r2SCAN+rVV10 run on isolated slab with 6 metal-atom layers built from bulk antipolar Pbca Hf0.5Zr0.5O2 in the (100) orientation, indexed on a 10.0 × 5.2 × 5.1 Å cell, Hf and Zr in alternate planes, with 1 × (O added as a peroxide) on each face per 27 Å² cell (remark: not checked against measurements) finished: surface stress fxx (x along the 5.06 Å cell edge, tensile > 0) = 3.74 N/m, τ⊥ (surface stress normal to the 5.06 Å cell edge, tension positive) = 4.08 N/m, absolute shear surface stress along the 5.06 Å lattice vector = 0.01 N/m